Crystal; Symmetry; Case; Theory; Result
MgHfN2; Pnma; at 300 K; r2SCAN; "median speed (heat carriers along the best direction) 2.9 km/s; median lifetime (heat carriers along the best direction) 36 ps"
AgCu4(AsO4)3; #15; at 300 K; r2SCAN; "median speed (heat carriers along the best direction) 1.9 km/s; median lifetime (heat carriers along the best direction) 5.6 ps"
WSe2; P63mc; at 300 K; r2SCAN+rVV10; "median speed (heat carriers along the worst direction) 1.1 km/s; median lifetime (heat carriers along the worst direction) 98 ps"
KGdGeS4; #4; at 300 K; r2SCAN+rVV10; "median speed (heat carriers along the best direction) 1.8 km/s; median lifetime (heat carriers along the best direction) 7.7 ps"
BaNiTeO6; #149; at 600 K; r2SCAN+U; "median speed (heat carriers along the best direction) 2.0 km/s; median lifetime (heat carriers along the best direction) 4.4 ps"
BaIn2O4; #62; at 600 K; r2SCAN; "median speed (heat carriers along the best direction) 2.0 km/s; median lifetime (heat carriers along the best direction) 3.0 ps"
In2VTe4; P-3m1; at 300 K; r2SCAN+rVV10; "median speed (heat carriers along the worst direction) 0.72 km/s; median lifetime (heat carriers along the worst direction) 79 ps"
TlPt2Se3; #164; at 300 K; r2SCAN; "median speed (heat carriers along the best direction) 1.3 km/s; median lifetime (heat carriers along the best direction) 22 ps"
Sr2ZnCoO2Se2; P3m1; at 300 K; r2SCAN; "median speed (heat carriers along the best direction) 1.5 km/s; median lifetime (heat carriers along the best direction) 9.0 ps"
PtGeS4; #12; at 600 K; r2SCAN+rVV10; "median speed (heat carriers along the best direction) 2.9 km/s; median lifetime (heat carriers along the best direction) 8.9 ps"
Ca3SnSe4; #123; at 300 K; r2SCAN+rVV10; "median speed (heat carriers along the best direction) 1.7 km/s; median lifetime (heat carriers along the best direction) 4.6 ps"
Sr2MnHfSe5; #36; at 300 K; r2SCAN+rVV10; "median speed (heat carriers along the best direction) 1.3 km/s; median lifetime (heat carriers along the best direction) 5.9 ps"
HfSe3 (hafnium triselenide); #11; at 300 K; r2SCAN+rVV10; "median speed (heat carriers along the best direction) 1.9 km/s; median lifetime (heat carriers along the best direction) 18 ps"
Sc2S3 (scandium(III) sulfide); #164; at 300 K; r2SCAN+rVV10; "median speed (heat carriers along the best direction) 2.7 km/s; median lifetime (heat carriers along the best direction) 8.1 ps"
Ba2YAlS5; #36; at 600 K; r2SCAN+rVV10; "median speed (heat carriers along the best direction) 1.7 km/s; median lifetime (heat carriers along the best direction) 4.1 ps"
NaDySe2; #166; at 300 K; r2SCAN+rVV10; "median speed (heat carriers along the best direction) 1.4 km/s; median lifetime (heat carriers along the best direction) 12 ps"
Ta4AlC3; #194; at 300 K; r2SCAN; "median speed (heat carriers along the worst direction) 1.3 km/s; median lifetime (heat carriers along the worst direction) 60 ps"
CsBiZnTe3; #63; at 300 K; r2SCAN+rVV10; "median speed (heat carriers along the best direction) 1.1 km/s; median lifetime (heat carriers along the best direction) 9.0 ps"
YCoC; P42/mmc; at 600 K; r2SCAN; "median speed (heat carriers along the worst direction) 1.7 km/s; median lifetime (heat carriers along the worst direction) 12 ps"
PrB3O6; C2/c; at 300 K; r2SCAN; "median speed (heat carriers along the worst direction) 2.6 km/s; median lifetime (heat carriers along the worst direction) 6.0 ps"
Sr2AlO3F; P4/nmm; at 600 K; r2SCAN; "median speed (heat carriers along the best direction) 2.8 km/s; median lifetime (heat carriers along the best direction) 1.5 ps"
CrGeTe3; R-3; at 300 K; r2SCAN+rVV10; "median speed (heat carriers along the best direction) 1.7 km/s; median lifetime (heat carriers along the best direction) 44 ps"
Al5O3N3; #25; at 300 K; r2SCAN; "median speed (heat carriers along the best direction) 4.6 km/s; median lifetime (heat carriers along the best direction) 20 ps"
CaIn2Te4; I422; at 300 K; r2SCAN+rVV10; "median speed (heat carriers along the worst direction) 1.1 km/s; median lifetime (heat carriers along the worst direction) 4.5 ps"